wurtzite AlN, Si atom occupying an Al lattice site (Si(Al)), charge 0, spin 1/2, about Cs symmetry, nucleus: Al with 4 N at 1.87 to 1.90 Å, 3.13 Å from the atom with the most spin, mean of 2 alike
functional: DD-PBE0 on HSE06 geometries
remark: this charge is never the stable one
²⁷Al CQ: -2.36 MHz
atomic spin population (Voronoi partitioning): 0.013 electrons